DFT results

formula	symmetry	method	result
rhombohedral CaCdC2O6	R-3, No. 148	DFT-r2SCAN	median energy of optical excitations 11.09 eV
Pb2Hg3S4Se	Imm2	DFT-HSE06	computed minimum direct energy gap 1.323 eV